gaseous RuCl3(OH)⁻, quartet, anion of: trichloro(hydroxo)ruthenium
functional: ωB97X-D3(BJ)
shortest Ru-Cl distance (center to ligand): 2.281 Å
longest Ru-Cl distance (center to ligand): 2.322 Å
Ru-O distance: 1.903 Å
smallest Cl-Ru-Cl angle: 91 degrees
largest Cl-Ru-Cl angle: 176 degrees
smallest Cl-Ru-O angle: 86 degrees

gaseous RuCl2(CO)4⁻, doublet, in loosely held pieces, anion of: tetracarbonyldichlororuthenium
functional: ωB97X-D3(BJ)
shortest Ru-Cl distance: 2.420 Å
shortest Ru-C distance: 1.867 Å